[r²SCAN on r²SCAN+rVV10 geometries] bare C54-phase TiSi2(001), F atom (bonded to Ti of the surface; one of 3 alike) of reacted SF4 (split into S (on Si and Ti), 3 × F (on Ti) and F (on Si and Ti)), surface coverage 0.64 nm⁻² (remark: the thin slab distorts; the surface is metastable, as it has a lower form; other products may be lower): ground-state Bader charge of F = -0.67 e, net Bader charge of the core-ionized fluorine atom, core-hole charge included = 0.00 e, adsorbate Bader electron gain in the core-hole state (overstates charge transfer) = 0.37
[r²SCAN on r²SCAN+rVV10 geometries] (0001) surface of β-Si3N4 with 6.0 F/nm² and 6.0 NH/nm², surface F atom (bonded to Si, and to Hf of the adsorbate; 0.1 Å below the adsorbate-free surface's top heavy atom) beside intact adsorbed HfF4, surface coverage 0.67 nm⁻²: ground-state Bader charge of F = -0.86 e, net Bader charge of the core-ionized fluorine atom, core-hole charge included = -0.07 e